DFT results

Crystal  Symmetry  Functional  Volume per atom [Å3/atom]
V3O  C2/m, No. 12  r2SCAN+rVV10  11.0